Computed values

At the r2SCAN with spin–orbit coupling level, tetragonal BaSr2In2O6 (space group I4/mmm) shows a valence spin splitting of 0.00 meV, a valence spin splitting coefficient α of 0.00 eV Å, a conduction spin splitting of 0.00 meV and a conduction spin splitting coefficient α of 0.00 eV Å.

According to r2SCAN meta-GGA, orthorhombic NiIrGe2 (space group Pmn21) has an interband ε2 (3 eV) of 16 and an interband ε2 (5 eV) of 13.

According to r2SCAN meta-GGA, Sc8Ge3Te4S (space group R-3m) has a states at the Fermi level per eV per atom of its element (Sc 3d) of 0.57, a states at the Fermi level per eV per atom of its element (Ge 4s) of 0.002, a states at the Fermi level per eV per atom of its element (Ge 4p) of 0.063, a states at the Fermi level per eV per atom of its element (Te 5s) of 0.001, a states at the Fermi level per eV per atom of its element (Te 5p) of 0.058 and a states at the Fermi level per eV per atom of its element (S 3p) of 0.028.

According to r2SCAN+rVV10, tetragonal Sr2Rh3AuBi4 (space group P-4m2) has a permittivity at 633 nm (ε1) of -3.7 and a permittivity at 633 nm (ε2) of 12.

According to r2SCAN+rVV10, rhombohedral Li4ErTm3Te8 (space group R-3m) has a volume of 27.7 Å³ per atom.

At the r2SCAN+rVV10 level, monoclinic Rb3YNp2Te6 (space group C2/m) shows a net magnetic moment of 0.00 μB per atom.

At the r2SCAN meta-GGA level, Fe4Ru8Ga3Ge (space group R-3m) shows a net magnetic moment of 0.00 μB per atom.

At the r2SCAN+rVV10 level, triclinic C16H22STi (space group P-1) shows a band centre from the valence band top (filled shells, S 3p) of -1.97 eV.

According to r2SCAN meta-GGA, Nb3O7F (space group Cmmm) has a nearest neighbours (Nb–O) of 1.92 Å and a nearest neighbours (Nb–F) of 2.13 Å.

At the r2SCAN meta-GGA level, Zr6SbN (space group R-3) shows a mean Bader charge (Zr) of 0.61 e, a mean Bader charge (Sb) of -1.62 e and a mean Bader charge (N) of -2.03 e.

According to r2SCAN meta-GGA, tetragonal TiCoNi2 (space group I4/mmm) has a permittivity at 633 nm (ε1) of 8.6 and a permittivity at 633 nm (ε2) of 35.

According to r2SCAN meta-GGA, monoclinic Sc4OsCl4 (space group C2/c) has a r2SCAN gap without the coupling of 0.86 eV.

According to r2SCAN meta-GGA, monoclinic K2PaIr3O12 (space group C2) has an electrons per atom (filled shells, Ir 5d) of 6.1, a band centre from the Fermi level (filled shells, Ir 5d) of -5.05 eV, an electrons per atom (filled shells, O 2p) of 4.8 and a band centre from the Fermi level (filled shells, O 2p) of -3.56 eV.

According to r2SCAN meta-GGA, monoclinic Ca2Pd2Au3 (space group C2/m) has a shear modulus of 27.5 GPa, a Young's modulus of 75.0 GPa, a Poisson ratio of 0.36, a density of 10.4 g/cm³, a hydrostatic bulk modulus of 89.2 GPa and a universal anisotropy index of 0.75.

According to r2SCAN meta-GGA, Y5IrCu4 (space group P4/mmm) has a states at the Fermi level of 0.67 per eV per atom.

At the r2SCAN+rVV10 level, monoclinic Cs2Sc2TiS6 (space group C2/m) shows a formation energy of -1.90 eV per atom.